MeNH2 adsorbed on bare W(110), molecular adsorption, coverage 0.88 nm⁻² by rev-vdW-DF2 => shortest bond from adsorbate N to surface W 2.29 Å